Relaxed structures from a DFT study of Ru on Mg's site in MgZnO2 (Pmc21)

They can include metastable forms and reference structures, such as a clean host or a free molecule. Learned potentials proposed many of the starting structures, and made any amorphous part.

A periodic cell (Mg15O32RuZn16, charge +2), relaxed in DD-RSH-CAM with forces of up to 0.37 eV/Å left:
64
Lattice="-6.5291 5.614 5.1527 -6.5291 5.614 -5.1527 -6.5291 -5.614 5.1527" pbc="T T T"
Mg -6.54 4.606 -2.529
O -8.177 3.75 -1.992
O -4.902 3.75 -1.992
O -9.809 6.526 -1.961
Zn -11.439 3.84 -0.056
Zn -11.33 9.289 -0.058
Mg -9.747 0.913 -0.042
Mg -3.33 0.914 -0.042
Mg -6.54 0.958 -0.008
Zn -8.167 3.737 0.005
Zn -4.911 3.737 0.005
Mg -9.799 6.545 0.016
Ru -13.07 0.923 0.225
O -11.486 1.821 0.553
O -8.181 1.856 0.583
O -4.898 1.855 0.582
O -13.068 4.68 0.606
O -9.813 4.672 0.596
O -6.538 4.722 0.603
O -11.433 7.467 0.587
O -13.068 10.339 0.579
Mg -9.807 -0.953 2.572
Mg -3.272 -0.953 2.571
Mg -6.539 -0.936 2.552
Zn -8.157 1.854 2.57
Zn -4.921 1.854 2.569
Mg -13.069 4.668 2.584
Mg -9.807 4.66 2.559
Mg -6.539 4.652 2.582
Zn -14.696 7.475 2.58
Zn -11.44 7.475 2.58
Zn -14.758 1.893 2.658
Zn -11.38 1.893 2.661
O -13.069 0.915 2.995
O -8.162 -1.867 3.143
O -4.916 -1.868 3.144
O -8.172 3.756 3.148
O -4.907 3.756 3.148
O -9.798 0.913 3.191
O -6.539 0.914 3.189
O -14.704 3.753 3.166
O -11.433 3.754 3.166
O -16.343 6.523 3.165
O -13.068 6.532 3.177
O -9.793 6.523 3.165
Zn -8.168 -1.776 5.097
Mg -13.068 0.94 5.09
Zn -8.276 3.675 5.095
Mg -9.808 0.931 5.169
Mg -6.539 0.952 5.155
Zn -14.684 3.746 5.167
Zn -11.454 3.746 5.168
O -8.119 -3.794 5.703
O -9.794 -0.942 5.748
O -14.675 1.839 5.734
O -11.462 1.839 5.735
O -8.175 1.854 5.739
O -13.069 4.704 5.746
O -16.336 4.693 5.753
O -9.801 4.693 5.753
Mg -9.801 -0.955 7.711
Zn -14.724 1.877 7.725
Zn -11.412 1.876 7.726
O -13.069 0.914 8.563

A periodic cell (Mg15O32RuZn16, net moment 4 μB), relaxed in DD-RSH-CAM with forces of up to 0.18 eV/Å left:
64
Lattice="-6.5291 5.614 5.1527 -6.5291 5.614 -5.1527 -6.5291 -5.614 5.1527" pbc="T T T"
Mg -9.777 4.669 -2.581
Mg -6.527 4.635 -2.52
O -8.17 3.742 -1.979
O -4.878 3.747 -1.979
O -9.802 6.528 -1.964
Mg -9.764 0.951 -0.006
Mg -6.527 0.95 -0.009
Mg -3.301 0.953 -0.008
Zn -8.17 3.731 0.007
Zn -4.883 3.736 0.006
Zn -11.402 3.775 -0.008
Mg -13.054 6.563 0.003
Mg -9.783 6.554 -0.004
Zn -11.375 9.31 -0.02
Ru -13.125 0.914 0.077
O -8.139 1.849 0.588
O -11.283 1.941 0.646
O -4.914 1.853 0.587
O -13.051 4.699 0.602
O -9.771 4.712 0.62
O -6.526 4.685 0.563
O -11.408 7.438 0.583
O -13.022 10.112 0.672
Mg -6.529 4.65 2.531
Mg -9.796 -0.941 2.572
Mg -6.52 -0.943 2.579
Zn -14.715 1.895 2.63
Zn -11.402 1.892 2.608
Zn -8.156 1.856 2.575
Zn -4.899 1.86 2.573
Mg -13.051 4.672 2.57
Mg -9.778 4.673 2.583
Zn -14.692 7.479 2.572
Zn -11.423 7.484 2.568
O -8.16 -1.845 3.145
O -4.893 3.754 3.145
O -4.884 -1.846 3.152
O -13.059 0.923 3.164
O -9.783 0.915 3.193
O -6.525 0.918 3.191
O -8.151 3.747 3.158
O -14.687 3.785 3.169
O -11.418 3.785 3.172
O -16.325 6.54 3.183
O -13.054 6.537 3.176
O -9.79 6.543 3.181
Zn -8.179 -1.795 5.134
Zn -8.174 3.703 5.145
Mg -13.055 0.956 5.161
Mg -9.8 0.954 5.152
Zn -14.676 3.769 5.154
Zn -11.422 3.76 5.156
O -8.167 1.834 5.738
O -14.695 1.878 5.695
O -11.418 1.877 5.711
O -8.321 -3.629 5.79
O -9.816 -0.89 5.767
O -16.317 4.698 5.757
O -13.048 4.709 5.766
O -9.774 4.703 5.754
Mg -9.794 -0.935 7.727
Zn -14.707 1.886 7.688
Zn -11.419 1.882 7.717
O -13.066 0.919 8.156

A periodic cell (Mg15O32RuZn16, charge -1, net moment 3 μB), relaxed in DD-RSH-CAM with forces of up to 0.12 eV/Å left:
64
Lattice="-6.5291 5.614 5.1527 -6.5291 5.614 -5.1527 -6.5291 -5.614 5.1527" pbc="T T T"
Mg -9.778 4.683 -2.565
Mg -6.517 4.655 -2.381
O -9.777 6.545 -1.972
O -8.187 3.748 -1.932
O -4.854 3.736 -1.929
Mg -6.512 0.947 -0.018
Mg -3.228 0.936 -0.01
Mg -9.803 0.959 -0.006
Zn -4.856 3.725 0.047
Zn -11.423 3.774 0.01
Mg -9.778 6.574 -0.018
Zn -11.381 9.338 -0.007
Zn -8.194 3.717 0.053
O -8.135 1.82 0.568
O -4.887 1.832 0.584
O -13.058 4.742 0.601
O -9.777 4.744 0.609
O -6.524 4.674 0.573
O -11.404 7.459 0.573
O -11.253 1.991 0.651
O -13.004 10.024 0.87
Mg -9.805 -0.934 2.58
Mg -6.524 -0.935 2.577
Zn -8.181 1.822 2.551
Zn -14.658 1.886 2.563
Zn -11.44 1.883 2.563
Zn -4.882 1.855 2.566
Mg -16.322 4.68 2.579
Mg -13.058 4.683 2.561
Mg -9.808 4.669 2.561
Mg -6.562 4.656 2.555
Zn -14.684 7.512 2.554
Zn -11.429 7.497 2.563
O -8.198 3.699 3.081
O -4.9 3.751 3.143
O -8.165 -1.822 3.154
O -4.888 -1.816 3.16
O -9.803 0.906 3.2
O -6.522 0.925 3.184
O -14.685 3.79 3.165
O -11.44 3.791 3.176
O -16.306 6.547 3.171
O -13.059 6.549 3.166
O -9.81 6.54 3.167
O -13.054 0.939 3.257
Ru -6.655 -5.124 4.934
Mg -6.529 0.98 5.148
Zn -14.678 3.772 5.142
Zn -11.427 3.763 5.149
Zn -8.171 3.786 5.099
Zn -8.152 -1.836 5.155
Mg -13.053 0.972 5.233
Mg -9.79 0.966 5.151
O -14.709 1.897 5.714
O -11.4 1.888 5.726
O -8.167 1.883 5.717
O -8.264 -3.651 5.774
O -9.796 -0.881 5.778
O -16.308 4.698 5.761
O -13.055 4.708 5.764
O -9.811 4.689 5.777
Zn -14.747 1.919 7.702
Zn -11.376 1.924 7.721
O -13.059 0.997 8.043

A periodic cell (Mg15O32RuZn16, charge -2, net moment 2 μB), relaxed in DD-RSH-CAM:
64
Lattice="-6.5291 5.614 5.1527 -6.5291 5.614 -5.1527 -6.5291 -5.614 5.1527" pbc="T T T"
Mg -6.457 4.719 -2.177
O -9.787 6.503 -1.959
O -8.149 3.77 -1.945
O -4.861 3.63 -1.768
Ru -12.825 0.328 -0.077
Zn -11.408 9.433 -0.094
Mg -9.819 0.926 -0.038
Mg -6.544 0.918 -0.05
Mg -3.246 0.916 -0.016
Zn -11.46 3.808 -0.044
Mg -9.792 6.604 -0.003
Zn -8.201 3.725 0.07
Zn -4.817 3.69 0.175
O -8.16 1.818 0.545
O -11.312 2.005 0.531
O -4.922 1.762 0.582
O -9.813 4.75 0.576
O -6.526 4.673 0.601
O -13.078 4.778 0.558
O -11.427 7.541 0.571
O -12.007 -0.417 1.431
Mg -10.011 -0.927 2.435
Mg -3.244 -0.957 2.55
Mg -6.58 -0.944 2.543
Zn -11.534 1.761 2.471
Zn -8.222 1.81 2.539
Zn -4.883 1.787 2.547
Zn -14.682 1.866 2.514
Mg -9.84 4.632 2.531
Mg -13.055 4.658 2.519
Zn -14.686 7.533 2.524
Mg -6.522 4.601 2.614
Mg -16.271 4.685 2.578
Zn -11.439 7.483 2.584
O -8.221 3.698 2.996
O -4.82 3.679 2.995
O -8.249 -1.793 3.108
O -4.92 -1.816 3.119
O -11.459 3.725 3.122
O -14.653 3.765 3.133
O -13.083 6.522 3.131
O -16.3 6.567 3.145
O -9.849 0.904 3.169
O -6.554 0.913 3.164
O -9.835 6.486 3.165
O -13.141 1.02 3.4
Zn -8.018 3.93 5.048
Zn -8.201 -1.808 5.103
Mg -9.8 1.012 5.13
Mg -6.543 1.031 5.124
Zn -14.612 3.7 5.11
Zn -11.404 3.726 5.111
Mg -13.075 0.98 5.32
O -16.179 4.659 5.626
O -8.161 1.965 5.687
O -13.021 4.683 5.734
O -9.8 4.665 5.738
O -8.358 -3.593 5.756
O -9.782 -0.815 5.789
O -14.72 1.867 5.813
O -11.421 1.878 5.796
Zn -14.765 1.912 7.805
Zn -11.433 1.886 7.787
O -13.117 0.925 8.255

A periodic cell (Mg15O32RuZn16, charge -3, net moment 1 μB), relaxed in DD-RSH-CAM:
64
Lattice="-6.5291 5.614 5.1527 -6.5291 5.614 -5.1527 -6.5291 -5.614 5.1527" pbc="T T T"
Mg -6.46 4.745 -2.355
O -9.797 6.497 -1.967
O -8.142 3.771 -1.949
O -4.909 3.612 -1.789
Mg -6.577 0.904 -0.051
Zn -11.462 3.859 -0.078
Zn -11.471 9.462 -0.098
Ru -12.753 0.352 0.022
Mg -9.9 0.875 -0.01
Mg -3.265 0.905 -0.028
Mg -9.791 6.606 -0.01
Zn -8.185 3.721 0.06
Zn -4.862 3.693 0.159
O -11.367 2.062 0.449
O -8.201 1.803 0.546
O -13.094 4.792 0.544
O -4.947 1.75 0.564
O -9.806 4.751 0.579
O -11.427 7.525 0.568
O -6.54 4.645 0.669
O -11.709 -0.154 1.589
Mg -10.022 -0.904 2.433
Mg -3.235 -0.957 2.529
Mg -6.592 -0.947 2.526
Zn -11.521 1.715 2.454
Zn -14.681 1.845 2.496
Zn -4.885 1.786 2.531
Mg -13.051 4.643 2.501
Mg -9.829 4.618 2.539
Zn -14.691 7.524 2.542
Zn -8.209 1.836 2.55
Mg -16.281 4.675 2.582
Zn -11.448 7.47 2.573
Mg -6.524 4.632 2.693
O -8.216 3.707 3.038
O -4.821 3.664 2.981
O -8.258 -1.795 3.106
O -4.918 -1.792 3.089
O -11.458 3.7 3.104
O -14.648 3.751 3.103
O -13.087 6.499 3.136
O -9.785 0.923 3.219
O -6.548 0.908 3.154
O -9.842 6.478 3.158
O -16.301 6.556 3.153
O -13.193 1.002 3.43
Zn -8.219 -1.807 5.098
Mg -6.552 1.047 5.116
Zn -14.599 3.661 5.081
Zn -11.398 3.703 5.1
Zn -7.932 3.971 5.122
Mg -9.792 1.015 5.156
Mg -13.076 0.937 5.349
O -16.159 4.594 5.599
O -8.399 -3.588 5.749
O -8.162 1.948 5.719
O -13.023 4.666 5.718
O -9.811 4.662 5.726
O -9.806 -0.827 5.785
O -14.72 1.847 5.814
O -11.423 1.869 5.798
Zn -14.753 1.901 7.809
Zn -11.441 1.884 7.818
O -13.105 0.945 8.208

A periodic cell (Mg15O32RuZn16, charge -4), relaxed in DD-RSH-CAM with forces of up to 0.14 eV/Å left:
64
Lattice="-6.5291 5.614 5.1527 -6.5291 5.614 -5.1527 -6.5291 -5.614 5.1527" pbc="T T T"
Mg -6.444 4.803 -2.487
O -9.796 6.476 -1.971
O -8.128 3.777 -1.944
O -4.925 3.617 -1.807
Mg -6.609 0.891 -0.056
Zn -11.466 3.89 -0.101
Zn -11.454 9.469 -0.118
Ru -12.717 0.306 0.014
Mg -10.01 0.796 0.044
Mg -3.261 0.898 -0.038
Mg -9.791 6.59 -0.021
Zn -8.174 3.706 0.058
Zn -4.877 3.686 0.151
O -11.445 2.081 0.342
O -4.968 1.727 0.532
O -8.24 1.779 0.546
O -13.099 4.813 0.542
O -9.805 4.74 0.581
O -11.419 7.496 0.559
O -6.542 4.62 0.697
O -11.563 -0.019 1.669
Mg -6.591 -0.953 2.516
Mg -3.216 -0.968 2.514
Mg -10.003 -0.883 2.47
Zn -11.521 1.746 2.473
Zn -14.669 1.829 2.494
Zn -8.197 1.845 2.547
Zn -4.872 1.76 2.499
Mg -13.048 4.65 2.493
Mg -9.815 4.621 2.542
Mg -16.28 4.668 2.571
Zn -14.697 7.528 2.567
Zn -11.46 7.481 2.559
Mg -6.502 4.635 2.745
O -4.795 3.625 2.925
O -8.211 3.708 3.03
O -8.249 -1.79 3.122
O -4.911 -1.779 3.067
O -6.537 0.899 3.144
O -11.455 3.697 3.092
O -14.637 3.756 3.095
O -13.087 6.494 3.137
O -9.858 6.481 3.15
O -16.292 6.539 3.168
O -9.733 0.951 3.276
O -13.208 1.013 3.467
Zn -8.224 -1.786 5.105
Mg -6.556 1.067 5.105
Zn -14.588 3.631 5.065
Zn -11.402 3.688 5.109
Mg -9.786 1.035 5.191
Zn -7.895 4.004 5.154
Mg -13.077 0.911 5.393
O -16.127 4.536 5.642
O -8.154 1.951 5.748
O -13.025 4.655 5.71
O -9.831 4.659 5.717
O -8.482 -3.533 5.786
O -9.821 -0.814 5.776
O -14.733 1.83 5.804
O -11.425 1.87 5.822
Zn -14.776 1.912 7.798
Zn -11.451 1.866 7.889
O -13.144 0.961 8.13

A periodic cell (Mg15O32RuZn16, charge +1, net moment 1 μB), relaxed in DD-RSH-CAM:
64
Lattice="-6.5291 5.614 5.1527 -6.5291 5.614 -5.1527 -6.5291 -5.614 5.1527" pbc="T T T"
Mg -6.538 4.559 -2.568
O -8.185 3.738 -1.979
O -4.891 3.738 -1.978
O -9.795 6.53 -1.971
Mg -9.791 0.948 -0.023
Mg -6.54 0.956 -0.011
Mg -3.291 0.951 -0.023
Zn -8.171 3.737 0.014
Zn -4.908 3.739 0.015
Zn -11.444 3.823 -0.042
Mg -9.778 6.547 0.006
Zn -11.362 9.28 -0.046
Ru -13.073 0.864 0.239
O -11.45 1.923 0.567
O -8.179 1.85 0.583
O -4.903 1.851 0.583
O -13.068 4.71 0.607
O -9.802 4.688 0.601
O -6.54 4.722 0.604
O -11.409 7.437 0.588
O -13.06 10.116 0.595
Mg -9.81 -0.951 2.569
Mg -3.268 -0.952 2.569
Mg -6.539 -0.931 2.557
Zn -14.749 1.912 2.596
Zn -11.39 1.909 2.597
Zn -8.166 1.853 2.57
Zn -4.913 1.853 2.57
Mg -13.068 4.673 2.579
Mg -9.806 4.667 2.566
Mg -6.539 4.653 2.592
Zn -14.71 7.468 2.577
Zn -11.426 7.469 2.577
O -13.07 0.887 2.962
O -8.163 -1.855 3.134
O -4.915 -1.856 3.135
O -8.179 3.747 3.14
O -4.898 3.747 3.139
O -9.813 0.917 3.182
O -6.539 0.921 3.19
O -14.7 3.766 3.177
O -11.436 3.765 3.176
O -16.356 6.53 3.175
O -13.068 6.537 3.176
O -9.782 6.529 3.175
Zn -8.166 -1.785 5.109
Mg -13.069 0.937 5.063
Zn -8.237 3.668 5.108
Mg -9.829 0.937 5.159
Mg -6.538 0.961 5.16
Zn -14.692 3.752 5.173
Zn -11.441 3.753 5.173
O -8.167 -3.679 5.72
O -14.663 1.845 5.737
O -11.474 1.846 5.737
O -8.196 1.825 5.74
O -9.786 4.705 5.75
O -9.808 -0.922 5.754
O -16.346 4.703 5.75
O -13.067 4.706 5.75
Mg -9.8 -0.946 7.718
Zn -14.691 1.87 7.745
Zn -11.448 1.869 7.745
O -13.07 0.891 8.537

A periodic cell (Mg15O32RuZn16, charge +1, net moment 5 μB), relaxed in DD-RSH-CAM:
64
Lattice="-6.5291 5.614 5.1527 -6.5291 5.614 -5.1527 -6.5291 -5.614 5.1527" pbc="T T T"
Mg -6.539 4.634 -2.52
O -8.181 3.744 -1.991
O -4.897 3.744 -1.992
O -9.81 6.523 -1.968
Mg -9.757 0.935 -0.008
Mg -6.539 0.946 -0.002
Mg -3.321 0.935 -0.008
Zn -8.178 3.73 -0.004
Zn -4.901 3.731 -0.004
Zn -11.419 3.802 -0.015
Mg -9.803 6.548 -0.002
Zn -11.385 9.303 -0.015
O -11.376 1.888 0.612
O -8.161 1.854 0.592
O -4.918 1.854 0.592
O -13.068 4.68 0.603
O -9.794 4.693 0.611
O -6.539 4.69 0.569
O -11.431 7.448 0.59
O -13.068 10.23 0.633
Mg -6.539 4.619 2.522
Mg -9.806 -0.953 2.572
Mg -3.272 -0.953 2.572
Mg -6.539 -0.949 2.574
Zn -8.163 1.855 2.579
Zn -4.915 1.855 2.579
Mg -13.068 4.665 2.576
Mg -9.797 4.663 2.576
Zn -14.696 7.471 2.58
Zn -11.44 7.471 2.58
Zn -14.725 1.88 2.651
Zn -11.411 1.88 2.651
O -8.171 -1.868 3.159
O -4.908 -1.868 3.159
O -13.068 0.916 3.151
O -9.797 0.909 3.185
O -6.539 0.909 3.192
O -14.704 3.764 3.162
O -11.433 3.764 3.162
O -8.164 3.752 3.162
O -4.914 3.751 3.162
O -16.341 6.529 3.184
O -13.068 6.526 3.183
O -9.795 6.529 3.184
Zn -8.188 -1.811 5.138
Mg -13.068 0.944 5.136
Zn -8.222 3.689 5.138
Ru -6.539 -4.674 5.161
Mg -9.804 0.934 5.151
Mg -6.539 0.941 5.157
Zn -14.692 3.756 5.152
Zn -11.444 3.756 5.152
O -8.176 1.834 5.743
O -14.7 1.858 5.708
O -11.436 1.858 5.708
O -8.231 -3.725 5.764
O -9.814 -0.921 5.763
O -16.337 4.692 5.755
O -13.068 4.696 5.761
O -9.799 4.692 5.755
Mg -9.811 -0.951 7.728
Zn -14.749 1.89 7.678
Zn -11.387 1.89 7.678
O -13.068 0.91 8.268

A periodic cell (Mg15O32RuZn16, charge +3, net moment 3 μB), relaxed in DD-RSH-CAM with forces of up to 0.24 eV/Å left:
64
Lattice="-6.5291 5.614 5.1527 -6.5291 5.614 -5.1527 -6.5291 -5.614 5.1527" pbc="T T T"
Mg -6.526 4.605 -2.604
Mg -9.786 4.674 -2.558
O -8.139 3.786 -1.984
O -4.92 3.783 -1.979
O -9.803 6.532 -1.935
Mg -9.662 0.861 -0.055
Mg -3.404 0.878 -0.054
Zn -11.416 3.871 -0.05
Zn -11.262 9.276 -0.055
Mg -6.533 0.951 0.006
Zn -8.152 3.732 0.024
Zn -4.915 3.735 0.027
Mg -9.802 6.548 0.042
Mg -13.061 6.558 0.019
Ru -13.065 1.008 0.31
O -11.358 1.728 0.483
O -13.008 10.419 0.494
O -8.155 1.857 0.6
O -4.917 1.862 0.602
O -13.063 4.647 0.626
O -9.796 4.674 0.607
O -11.435 7.472 0.604
O -6.536 4.718 0.689
O -13.076 0.983 2.356
Mg -9.806 -0.939 2.592
Mg -6.535 -0.935 2.565
Zn -8.143 1.845 2.581
Zn -4.931 1.849 2.583
Zn -14.839 1.93 2.603
Zn -11.305 1.916 2.614
Mg -13.062 4.663 2.605
Mg -9.806 4.659 2.561
Zn -14.664 7.493 2.594
Zn -11.462 7.494 2.591
Mg -6.534 4.615 2.68
O -8.166 -1.847 3.168
O -4.901 -1.848 3.167
O -9.801 0.919 3.222
O -6.537 0.907 3.211
O -14.697 3.741 3.177
O -11.428 3.734 3.175
O -8.184 3.75 3.171
O -4.882 3.751 3.168
O -16.3 6.519 3.162
O -13.063 6.527 3.192
O -9.828 6.516 3.164
Zn -8.187 -1.754 5.107
Zn -8.338 3.65 5.09
Mg -9.795 0.932 5.199
Zn -14.66 3.737 5.181
Zn -11.455 3.745 5.181
Mg -13.063 0.95 5.431
O -8.248 -3.828 5.636
O -9.804 -0.937 5.764
O -14.687 1.843 5.801
O -11.438 1.848 5.801
O -8.159 1.859 5.759
O -16.293 4.671 5.78
O -13.059 4.695 5.758
O -9.811 4.682 5.78
Mg -9.791 -0.953 7.717
Zn -14.806 1.922 7.792
Zn -11.33 1.916 7.796
O -13.076 0.969 8.723

A periodic cell (Mg15O32RuZn16, charge +3, net moment 1 μB), relaxed in HSE06 with forces of up to 0.26 eV/Å left:
64
Lattice="-6.5291 5.614 5.1527 -6.5291 5.614 -5.1527 -6.5291 -5.614 5.1527" pbc="T T T"
Mg -6.532 4.555 -2.553
Mg -9.793 4.657 -2.558
O -8.165 3.754 -1.972
O -4.898 3.756 -1.97
O -9.795 6.529 -1.943
Zn -11.444 3.878 -0.06
Zn -11.22 9.243 -0.085
Mg -9.736 0.92 -0.048
Mg -3.356 0.915 -0.048
Mg -6.54 0.978 0.008
Zn -8.16 3.735 0.023
Zn -4.907 3.738 0.023
Mg -9.795 6.541 0.047
Mg -13.058 6.586 0.021
Ru -13.093 0.906 0.335
O -11.495 1.825 0.509
O -13.026 10.356 0.494
O -8.184 1.866 0.604
O -4.895 1.869 0.603
O -13.058 4.693 0.634
O -9.809 4.66 0.604
O -6.534 4.718 0.649
O -11.423 7.476 0.613
O -13.079 0.918 2.466
Mg -9.803 -0.95 2.591
Mg -6.529 -0.932 2.552
Zn -8.151 1.844 2.579
Zn -4.924 1.847 2.578
Zn -11.341 1.915 2.639
Mg -13.057 4.673 2.615
Mg -9.806 4.652 2.565
Zn -14.688 7.476 2.603
Zn -11.438 7.481 2.6
Zn -14.786 1.915 2.698
Mg -6.533 4.635 2.653
O -8.153 -1.858 3.149
O -4.911 -1.858 3.157
O -9.808 0.919 3.213
O -6.535 0.915 3.205
O -14.69 3.745 3.188
O -11.429 3.74 3.193
O -8.178 3.742 3.165
O -4.883 3.743 3.155
O -16.329 6.519 3.163
O -13.06 6.544 3.191
O -9.794 6.52 3.165
Zn -8.148 -1.692 5.078
Zn -8.366 3.622 5.074
Mg -9.809 0.938 5.199
Zn -14.668 3.763 5.192
Zn -11.45 3.755 5.191
Mg -13.059 0.96 5.362
O -8.1 -3.769 5.63
O -13.057 4.715 5.746
O -9.787 -0.947 5.753
O -14.686 1.86 5.774
O -11.441 1.862 5.792
O -8.168 1.856 5.766
O -16.321 4.707 5.772
O -9.789 4.709 5.775
Mg -9.786 -0.958 7.713
Zn -14.729 1.885 7.787
Zn -11.408 1.881 7.808
O -13.067 0.916 8.631

A periodic cell (Mg15O32RuZn16, charge +3, net moment 1 μB), relaxed in DD-RSH-CAM with forces of up to 0.48 eV/Å left:
64
Lattice="-6.5291 5.614 5.1527 -6.5291 5.614 -5.1527 -6.5291 -5.614 5.1527" pbc="T T T"
Mg -6.532 4.574 -2.574
Mg -9.786 4.663 -2.558
O -8.153 3.765 -1.977
O -4.909 3.768 -1.975
O -9.785 6.531 -1.941
Mg -3.378 0.887 -0.056
Zn -11.44 3.881 -0.057
Zn -11.244 9.259 -0.079
Mg -9.728 0.901 -0.048
Mg -6.541 0.966 0.008
Zn -8.162 3.732 0.024
Zn -4.907 3.735 0.025
Mg -9.796 6.541 0.046
Mg -13.057 6.585 0.017
Ru -13.113 0.924 0.316
O -11.51 1.797 0.494
O -13.022 10.383 0.497
O -8.185 1.856 0.597
O -4.895 1.858 0.596
O -13.057 4.697 0.633
O -9.807 4.668 0.609
O -11.423 7.476 0.604
O -6.534 4.704 0.676
O -13.075 0.929 2.403
Mg -9.809 -0.943 2.589
Mg -6.527 -0.927 2.555
Zn -8.154 1.841 2.578
Zn -4.918 1.844 2.577
Zn -11.342 1.918 2.626
Mg -13.057 4.681 2.611
Mg -9.804 4.658 2.565
Zn -14.684 7.48 2.598
Zn -11.444 7.486 2.594
Zn -14.774 1.912 2.704
Mg -6.532 4.62 2.675
O -8.157 -1.847 3.15
O -4.905 -1.847 3.161
O -9.816 0.92 3.214
O -6.535 0.915 3.207
O -14.688 3.745 3.183
O -11.43 3.742 3.186
O -8.185 3.738 3.164
O -4.873 3.738 3.154
O -16.32 6.519 3.173
O -13.06 6.542 3.196
O -9.802 6.522 3.171
Zn -8.152 -1.673 5.076
Zn -8.348 3.633 5.078
Mg -9.81 0.939 5.197
Zn -11.453 3.75 5.19
Zn -14.668 3.763 5.194
Mg -13.058 0.942 5.446
O -8.09 -3.794 5.601
O -9.791 -0.938 5.758
O -14.684 1.853 5.78
O -11.442 1.855 5.8
O -8.169 1.854 5.758
O -16.319 4.699 5.775
O -13.057 4.71 5.754
O -9.794 4.698 5.777
Mg -9.785 -0.951 7.715
Zn -14.739 1.892 7.797
Zn -11.392 1.888 7.82
O -13.056 0.907 8.631

A periodic cell (Mg15O32RuZn16, charge +3, atomic moments summing to 0.9 μB), relaxed in r2SCAN with forces of up to 0.23 eV/Å left:
64
Lattice="-6.5291 5.614 5.1527 -6.5291 5.614 -5.1527 -6.5291 -5.614 5.1527" pbc="T T T"
Mg -6.53 4.549 -2.556
Mg -9.797 4.647 -2.558
O -8.166 3.75 -1.977
O -4.892 3.751 -1.976
O -9.804 6.519 -1.943
Zn -11.443 3.853 -0.051
Zn -11.237 9.25 -0.077
Mg -9.742 0.924 -0.048
Mg -3.359 0.92 -0.049
Mg -6.541 0.981 0.01
Zn -8.157 3.741 0.014
Zn -4.911 3.744 0.015
Mg -9.799 6.539 0.045
Mg -13.059 6.576 0.02
Ru -13.115 0.914 0.355
O -11.49 1.826 0.532
O -13.013 10.33 0.517
O -8.186 1.87 0.602
O -4.897 1.874 0.604
O -13.058 4.683 0.636
O -9.812 4.658 0.607
O -6.534 4.734 0.631
O -11.426 7.472 0.611
O -13.08 0.918 2.544
Mg -9.797 -0.953 2.591
Mg -6.527 -0.937 2.556
Zn -8.148 1.852 2.58
Zn -4.925 1.852 2.582
Mg -9.798 4.649 2.569
Mg -6.532 4.649 2.632
Mg -13.054 4.673 2.616
Zn -14.692 7.472 2.605
Zn -11.434 7.476 2.598
Zn -14.797 1.919 2.722
Zn -11.333 1.922 2.653
O -8.149 -1.87 3.147
O -4.914 -1.871 3.159
O -9.8 0.916 3.214
O -6.535 0.912 3.207
O -8.167 3.748 3.164
O -4.889 3.749 3.154
O -14.691 3.756 3.187
O -11.425 3.751 3.196
O -16.34 6.519 3.16
O -13.059 6.543 3.194
O -9.782 6.521 3.162
Zn -8.155 -1.703 5.082
Zn -8.33 3.636 5.083
Mg -9.804 0.946 5.198
Mg -13.057 0.964 5.241
Zn -14.668 3.767 5.194
Zn -11.44 3.757 5.197
O -8.127 -3.744 5.654
O -13.054 4.717 5.75
O -9.79 -0.941 5.753
O -14.678 1.853 5.75
O -11.448 1.857 5.776
O -8.162 1.859 5.767
O -16.323 4.709 5.774
O -9.777 4.713 5.776
Mg -9.792 -0.958 7.714
Zn -14.716 1.88 7.755
Zn -11.428 1.869 7.789
O -13.073 0.915 8.646
